Simulation summary

Formula & Space group & System & Theory & Result \\
\hline
In1 Lu1 O1 Y2 & P4/mmm & pressure: 15 GPa & LDA & density of states within about 0.2 eV of the Fermi level 0.471 states/eV per atom \\
Al1 Ni2 Sc1 & P4/mmm & - & PBEsol & elastic constant C13 128.9 GPa; elastic constant C33 184.6 GPa; elastic constant C44 71.84 GPa; Drude plasma energy (mean over directions) 5.684 eV; Drude plasma energy (in the basal plane) 5.508 eV; Drude plasma energy (along c) 6.023 eV \\